DFT results

CsPbBiBr₆ [P312]; HSE06; calculated band gap 3.90 eV
Rb₂KIrCl₆ [I4/m]; r2SCAN; total (electronic + ionic) dielectric constant 6.3